Calculated properties

DFT-PBEsol predicts that the SrRhAs (001) surface in P213 (6.5 Å slab) has a near-Fermi-level density of states (DOS, window half-width ≈ 0.2 eV) of 0.640 states/eV per atom. BLYP gives Sr2IrPtSn4 in Amm2 a formation energy per atom of -0.59 eV/atom. DFT-PBEsol predicts that the (10-10) surface of HfZr2Co3 in P-3m1 (7.7 Å film) has an E_surf of 2.01 J/m². TM gives V substituting for Ti in L12 TiPd3 in Pm-3m (1 in 8) (remark: doubtful) a near-Fermi-level density of states (DOS, window half-width ≈ 0.4 eV) of 0.368 states/eV per atom and a total magnetic moment per cell of 1.964 Bohr magnetons. DFT (r2SCAN) gives the (11-20) surface of Ga4NP2As in P3m1 (9.3 Å film) (remark: doubtful: the cells may differ in a second way, such as a distortion that only some of them made, so their differences needn't come from the stated change) an IP of 5.21 eV. DFT (r2SCAN) predicts that Zn substituting for Ni in ScNi2 in Fd-3m (6.25% Zn) has a near-Fermi-level density of states (DOS, window half-width ≈ 0.4 eV) of 0.724 states/eV per atom. PBE0 gives β-KP2SbSe6 a calculated width of the largest electronic gap close to EF of 3.305 eV and a calculated highest occupied to lowest unoccupied eigenvalue gap of 3.305 eV. DFT (r2SCAN) gives HfZr2TiN2 in Amm2 a near-Fermi-level density of states (DOS, window half-width ≈ 0.4 eV) of 0.469 states/eV per atom. hybrid DFT (HSE06) predicts that a Ge atom occupying a Zn lattice site (GeZn) (site 2 of 2) in 4H-ZnS in P63mc (1 of 16 replaced) has a substitution energy E_sub of 2.77 eV. hybrid DFT (HSE06) predicts that Ti5Rh3 in Im-3m has a near-Fermi-level density of states (DOS, window half-width ≈ 0.4 eV) of 0.855 states/eV per atom. DFT (r2SCAN) predicts that the (100) surface of NiTa2O6 in P42/mnm (4.7 Å film) has an IP of 7.27 eV. DFT (r2SCAN) predicts that the Ba4Sr3Ca2 (010) surface in C2/m (6.7 Å slab) has an average nearest-neighbor distance of 3.932 angstrom, a slab thickness between the outermost nuclei of 3.748 angstrom and a minimum distance between any two atoms of 3.834 angstrom.